Formula  Space group  Case  Functional  Remark  Result
Rb2SnBrCl5  I4mm  -  PET-OMat-S+D3(BJ) (machine-learned potential)  -  shear modulus (VRH average) 7.08 GPa; aggregate Young's modulus Y (VRH) 18.28 GPa; largest normal-mode wavenumber at the simulation cell's Brillouin-zone center 291.4 1/cm; mixing energy relative to Rb$_2$SnBr$_6$ and Rb$_2$SnCl$_6$ in the Fm$\bar{3}$m structure 2.854 meV atom⁻¹; Poisson's ratio ν$_H$ in the Hill approximation 0.291; polycrystalline longitudinal elastic wave velocity v$_l$ 2.671 km s⁻¹
rhombohedral GaAl$_6$P$_4$As$_3$  R3m  neutral Al-on-As antisite (Al$_{As}$) (site 1 of 3), 42-atom simulation cell, with respect to the elemental phases  PBEsol+D3(BJ)  doubtful: it includes the strain energy of another functional's geometry  energy of formation 3.73 eV
cubic CaLaCuGa  F$\bar{4}$3m  (110) surface, 12.8-Å-thick slab  DFT-LDA  -  calculated bandgap 0.00 eV
monoclinic Na$_2$ZrSe$_3$  C2/m  (010) surface, 6.0-Å-thick slab  vdW-DF-cx  -  IP 5.31 eV
Sr$_2$Ag  -  (101) film, ca. 10 Å thick  GGA-PBEsol  -  electronic DOS in a window of about ±0.2 eV centered on the Fermi energy 0.863 states/eV per atom
cubic SrGeF$_6$  Fm$\bar{3}$m  (110) surface, 8.9-Å-thick slab  N12  doubtful: it includes the strain energy of another functional's geometry  surface formation energy 0.55 J/m²
AuGaS2  R-3m  (11-20) surface, 5.4 Å film  HSE  doubtful: the cell's symmetry or starting geometry may have kept it from a lower structure  calculated bandgap 2.30 eV
hexagonal Mo$_2$Ru$_3$Co$_3$  P$\bar{6}$m2  Nb-for-Mo substitution (Nb$_{Mo}$) (site 2 of 2), sublattice concentration 1/6  HSE  -  energy of substitution -0.56 eV
In2GaAlSe6  C2/c  (110) surface, 8.7 Å film  r²SCAN+rVV10  -  surface formation energy 0.54 J/m²
Zr2TiO6  P42/mnm  (100) surface, 9.5 Å film  HSE  -  IP 8.57 eV
hexagonal BaIr  P6$_3$/mmc  -  r²SCAN+SOC  -  electronic DOS in a window of about ±0.2 eV centered on the Fermi energy 0.439 states/eV per atom; average Fermi velocity 6.378 10⁵ m/s
tetragonal Sc$_2$NiAg  P4/mmm  (110) surface, 6.7-Å-thick slab  HSE  -  electronic DOS in a window of about ±0.2 eV centered on the Fermi energy 0.556 states/eV per atom